* WYBaKO6 (space group F-43m), temperature: 300: Boltzmann equation in PET-MAD, on a structure that the potential relaxed and DFT didn't mean phonon thermal conductivity κ_ph at 300 K from the Peierls-Boltzmann equation with a learned interatomic potential 3.72 W m-1 K-1, lattice thermal conductivity along the most conductive direction at 300 K from the Boltzmann transport equation with a machine-learned potential 3.72 W m-1 K-1, Boltzmann-transport lattice thermal conductivity κ_l along the poorest-conducting direction at 300 K from a machine-learned force field 3.72 W m-1 K-1, κ_ph anisotropy ratio (max/min, 300 K, MLFF + BTE) 1.00, average isotopically pure lattice thermal conductivity at 300 K (BTE, machine-learning potential) 3.73 W m-1 K-1, average phonon broadening relative to mode frequency at 300 K from the BTE with a machine-learning force field 2.81 %
* AlCo2Si (space group Fm-3m): r2SCAN shear modulus of elasticity 123 GPa, tensile modulus 310 GPa
* Ga3Ru (space group P42/mnm): r2SCAN shear modulus of elasticity 71 GPa, tensile modulus 178 GPa
* MgAlIrS4 (space group Imma): r2SCAN bulk modulus 104 GPa
* Ga12NiHo4 (space group Im-3m): r2SCAN (remark: 4f levels left out) calculated band gap E_g 0.00 eV
* In4CdAg3 (space group P1): r²SCAN+rVV10 average volume per atom 21.8 Å³ per atom
* ZnCu2I4 (space group I-42m): r²SCAN+rVV10 average volume per atom 30.3 Å³ per atom
* Rb2TeO3 (space group P-3), (0001) surface: r2SCAN VBM depth below vacuum 4.19 eV